Calculated properties

Crystal & Symmetry & Method & Result \\
\hline
rhombohedral Pd$_2$AuSi$_4$ & R$\bar{3}$m & r2SCAN meta-GGA & interband part of Im ε(ω) at a photon energy of 0.5 eV 69; interband part of Im ε(ω) at a photon energy of 0.75 eV 35; interband part of Im ε(ω) at a photon energy of 1 eV 29; interband part of Im ε(ω) at a photon energy of 1.25 eV 27; interband part of Im ε(ω) at a photon energy of 1.5 eV 22; interband part of Im ε(ω) at a photon energy of 2 eV 16 \\
monoclinic Pd$_2$Te$_2$Se & P2$_1$/m & HSE06 hybrid DFT & calculated band-gap energy 0.00 eV \\